Calculated properties

With a learned potential, on a structure that it relaxed and DFT didn't, we obtain for Ag2AlPd2 in I4/mmm, tetragonal (partner: Fe(001), face: (0 0 1)) a work of adhesion to Fe(001) from a machine-learning potential (structure relaxed with the potential, not with DFT) of 3.09 J/m².